Calculated properties

Q: What does r2SCAN+rVV10 give for KZrCl14 [P1]?
A: The magnetisation is 0.025 T.

Task: estimate the r2SCAN result for Y5Sc4Ga4 [I4/m].
Answer: magnetisation 0.007 T and spin polarisation at Fermi level -38 %